DFT results

compound  symmetry  system  theory  remark  result
ZnAl₂GeN₄  I4̄2m  -  DFT-HSE06  -  formation enthalpy -0.87 eV atom⁻¹
Tc5Si  C2/m  -  DFT-r2SCAN  -  V/N 13.7 Å^3/atom
stannite Cu2HgGeTe4  I-42m  temperature: 300  DFT-HSE06  k-mesh untested  lattice thermal conductivity along the most conductive direction at 300 K from the Boltzmann transport equation with HSE06 2.91 W/m·K; isotropic average of κl at 300 K in the absence of isotopic disorder (HSE06 Boltzmann transport calculation) 2.73 W/m·K; a-axis lattice thermal conductivity at 300 K (BTE, HSE06) 2.91 W/m·K; lattice thermal conductivity along the b axis at 300 K from the Boltzmann transport equation with HSE06 2.91 W/m·K; BTE-predicted c-direction phonon thermal conductivity κph at 300 K in HSE06 2.29 W/m·K
chalcopyrite CdGeP₂  I4̄2d  -  ensemble Monte Carlo (on r²SCAN's valleys corrected by HSE06)  -  transient electron drift velocity averaged over the initial 50 nm at 100 kV/cm 2.37 10⁷ cm/s; v_drift (electrons, F = 100 kV/cm) 0.66 10⁷ cm/s
BaCo₂(PO₄)₂  P3̄  -  PBEsol+DMFT at 600 K with no U on the anions  -  DMFT absorption onset (α = 5 μm⁻¹) in the insulating state 5.2 eV; absorption coefficient at a wavelength of 633 nm from dynamical mean-field theory 0.0 per μm; 633 nm optical reflectivity within DMFT 6 %; calculated paramagnetic bandgap Eg in the dynamical mean-field theory optics calculation 3.9 eV; solar-weighted absorptance of the 200-nm-thick insulator film from dynamical mean-field theory 0.00 %
pyrochlore Y₂Ru₂O₇  -  (211) surface plane  DFT-r2SCAN  -  surface energy σ 1.81 J/m²
Ta₂Nb₅Mo₄  C2/m  -  DFT-r2SCAN  -  G-modulus 59 GPa; E 162 GPa
CuAlGeSe₄  I4̄  -  r²SCANh  -  formation enthalpy -0.61 eV atom⁻¹